Simulation summary

compound  symmetry  theory  shear modulus μ [GPa]  tensile modulus [GPa]
Ag2 Ru3 Zr4  I4/mmm  r²SCAN  49  133
RhCu12Ga3  Pmm2  r²SCAN  51  138
ordered RhIn0.5Al0.5  P4/mmm  r²SCAN  83  218
copper(II) chromate  Pnma  r²SCAN+U+rVV10  36  90
B4 Mg5 N8 Rb2  C2/c  r²SCAN  15  42
aluminate sodalite Sr4Al6WO16  I-43m  r²SCAN  45  116
Ni3 Y5  Cmcm  r²SCAN  21  55
Ba4 Nb12 O19  Cmmm  r²SCAN  111  280
Ca9 Sb2 Te6  P-31m  r²SCAN+rVV10  21  52
Fe1 Ga1  Pmna  r²SCAN  55  145
Ge2 Ir12 Ta3  Amm2  r²SCAN  155  393
CsLaO2  R-3m  r²SCAN+rVV10  35  91
ordered Pd2In0.5Al0.5  Pmc21  r²SCAN+rVV10  49  135
CdSc4Hf(AsO4)6  Cm  r²SCAN  71  186
Fe2 Mn6 V7  I4/mmm  r²SCAN  94  216
C4 Fe1 Sc3  Immm  r²SCAN  128  308
Cu1 Ga1 O4 Tl1  P21/m  r²SCAN  48  131
Co1 Cu6 Ni8  P-3m1  r²SCAN  83  219
Cs4 In2 Na1 S8 Ta1  P42/nmc  r²SCAN+rVV10  13  33
Ag1 As2 Li1 Sr4 Te2  Pmmn  r²SCAN+rVV10  30  72
C1 In1 Ni3  P63/mmc  r²SCAN  63  167
ordered HfGe1.5Si0.5  Amm2  r²SCAN  82  201
1T-titanium ditelluride  -  r²SCAN+D4  19  46
Zn2PbSi6As8  P4332  r²SCAN  30  75
As1 Rb1 Re1 Te7 W5  P1  r²SCAN  23  58
SnNbS2  R-3m  r²SCAN+rVV10  25  68
SiB31P32  R3m  r²SCAN+rVV10  144  336
O5 Sb1 V1  P2/c  r²SCAN+rVV10  84  214
ilmenite potassium metaantimonate  -  r²SCAN+rVV10  38  99
ScCr5Te9  P6322  r²SCAN+rVV10  31  78
cadmium hafnate  R3c  r²SCAN  80  210
Sc3Nb2Si3  P63/mcm  r²SCAN  90  219